[DFT-r2SCAN] ordered Cd0.5Zn0.5Se (Pmc21): formation energy = -0.79 eV per atom
[AM05] BAl6As6Sb (R3m) (remark: doubtful: it includes the strain energy of another functional's geometry): formation energy = -0.20 eV per atom
[DFT (LDA)] MgIrSn2 (Cmcm) (remark: doubtful: it includes the strain energy of another functional's geometry): formation energy = -0.36 eV per atom
[DFT (LDA)] P2TeS8 (C2/m) (remark: doubtful: it includes the strain energy of another functional's geometry): formation energy = -0.10 eV per atom
[DFT-PBEsol] Li2GaMnSe4 (P2/m): formation energy = -0.74 eV per atom
[DFT-PBEsol] CaVO2H (P4/mmm): formation energy = -2.07 eV per atom
[BEEF-vdW] SrMg2F6 (C2/m) (remark: doubtful: it includes the strain energy of another functional's geometry): formation energy = -3.80 eV per atom
[DFT-PBEsol] Mg3Hg2ZnTe6 (Cm): formation energy = -0.52 eV per atom
[mBEEF] Ca2LiGa3Al4 (P-4m2): formation energy = -0.35 eV per atom
[DFT (LDA)] Rb3RhH6 (Fm-3m) (remark: doubtful: it includes the strain energy of another functional's geometry): formation energy = -0.45 eV per atom
[MACE-MPA-0 (machine-learned potential)] In3Ga5N5As3 (Pmm2) (remark: doubtful: it relaxed to a cell whose proportions differ from the given one's by over 8%): formation energy = -0.11 eV per atom
[SevenNet-0 (machine-learned potential)] RuPt2AgCu4 (R-3m): formation energy = 0.07 eV per atom